formula & space group & system & functional & remark & result & experiment \\
\hline
GaInP2 & P3m1 & (0001)-plane biaxial strain: -0.8% & GGA-PBEsol & - & strain along the (0001) plane normal 0.376 % & - \\
Zn2Mg2STe3 & Pm & - & GGA-PBE & - & average electron effective mass 0.15 m0 & - \\
L12 PtFe3 & Pm-3m & P = 12 GPa & GGA-PBE & doubtful & magnetization M 2.04 μB/atom & PtFe3 (Cu3Au type, Pm-3m) at ambient pressure: saturation moment per atom 2.24 μB (0 K, ordered state) \\
HfSiC2 & P3m1 & P3m1 ordered phase, 12% dissimilar pairs & GGA-PBEsol & - & average volume per atom 12.9 Å3/atom & - \\